formula; symmetry; system; theory; remark; result; measured
CdAs2(100) slab; I4122; -; DFT-r2SCAN; -; surface energy 0.5 J/m²; -
Ca3CoHfO6; C2/c; -; r2SCAN+U+rVV10; -; magnetic moment 0.0 μB per atom; -
TaMoTe3I; Pmna; -; r2SCAN+rVV10; -; magnetic moment 0.0 μB per atom; -
Bi3AsTe3(001) slab; P21/m; -; r2SCAN+rVV10; -; surface energy 0.3 J/m²; -
Co3Au2HgSn2; Fmmm; -; DFT-r2SCAN; -; "largest atomic moment 1.84 μB; magnetisation 0.39 T; size of the spin polarisation at Fermi level 37 %; lead of parallel spins over the best other order 4 meV per magnetic atom"; -
HgBeS2; I-42d; -; DD-RSH-CAM with spin-orbit coupling; -; theoretical band gap 2.8 eV; -
AsON; I212121; -; r2SCAN+rVV10; -; bulk modulus 47 GPa; -
Sn2Nb2O7; P21; -; r2SCAN+rVV10; -; magnetic moment 0.0 μB per atom; -
LaRuAl(101) slab; Pnma; -; RPBE; on (101), next to La and Ru; "barrier to splitting gaseous N2 in RPBE 1.02 eV; barrier to splitting adsorbed N2 in RPBE 1.75 eV; transition-state energy for splitting N2 in RPBE 1.02 eV"; -
Y2(SO4)3; R-3c; -; DFT-r2SCAN; -; "density 2.66 g/cm³; energy above competing phases -106 meV/atom; cohesive energy 5.33 eV/atom"; Y2(SO4)3 (phase not stated): density = 2.612 g/cm³
La24V7O45(BO3); P1; -; DFT-HSE06; the magnetic order is undecided; "largest atomic moment 1.44 μB; magnetisation 0.13 T; lead of parallel spins over the best other order 0.0 meV per magnetic atom"; -
Ag12Cd6Sn4MoSiTe12Se12; C2; -; r2SCAN+rVV10; -; formation energy -0.3 eV per atom; -
In4SbAsP2; Pc; -; DFT-HSE06; -; theoretical band gap 0.9 eV; -
Th4Ni3Ge; Pmm2; -; DFT-r2SCAN; -; formation energy -0.5 eV per atom; -
Cs2NaTlF6; Fm-3m; -; r2SCAN+rVV10; -; magnetic moment 0.0 μB per atom; -
BiAs3O6; P4332; -; DFT-HSE06; -; theoretical band gap 4.4 eV; -
GaClF2; P-1; -; HSE06+D3; -; formation energy -2.3 eV per atom; -
monoclinic NbTe2; C2/m; -; r2SCAN+rVV10; -; formation energy -0.5 eV per atom; -
W14Os3Ir15; Pm; -; RPBE; −1.14 eV on another face; adsorption energy of N by RPBE -0.66 eV; -
Cs3NaCd4Te6; F222; -; r2SCAN+rVV10; -; bulk modulus 17 GPa; -
RuPdBe2; Pmma; -; DFT-PBEsol; -; bulk modulus 213 GPa; -
GaTaW8Se6S12; P63/mmc; -; r2SCAN+rVV10; -; magnetic moment 0.0 μB per atom; -
Ti2WO6; P-31m; -; r2SCAN+U; -; volume 11 Å³ per atom; -
Sr3Bi2O; Cmcm; -; r2SCAN+rVV10; -; energy of the cheapest swap of two unlike atoms 3.22 eV; -
BaCaCdGa2GeO8; Pc; -; DFT-r2SCAN; -; theoretical band gap 3.1 eV; -
La6MoO12; R-3; -; DFT-r2SCAN; -; "density 6.13 g/cm³; energy above competing phases 8 meV/atom; cohesive energy 6.77 eV/atom"; -
rocksaline MgWN2; -; -; r2SCAN+rVV10; -; formation energy -1.1 eV per atom; -
LiMg2CdAlS5(051) slab; C2; -; r2SCAN+rVV10; -; surface energy 0.8 J/m²; -
Cu10Mn2Sb4S13; I-42m; -; DFT-HSE06; -; "theoretical least direct gap 2.07 eV; density 4.72 g/cm³; energy above competing phases 16 meV/atom"; -
In2AlAs3; Cmc21; H_{i} defect; r2SCAN+rVV10, against HSE06's band edges; -; "defect's donor level, below the conduction-band bottom 0.52 eV; defect's acceptor level, above the valence-band top 0.59 eV; defect's deepest level, from the nearer band edge 0.52 eV; formation energy of interstitial H⁺ at the valence-band top 1.31 eV"; -
HgSnAs2; P-4m2; face: (0 0 1); r2SCAN+rVV10; -; share of the equilibrium shape on {001} 42 %; -
Na7O2(PO4); Cc; (111) facet; DFT-PBEsol; -; surface energy 0.4 J/m²; -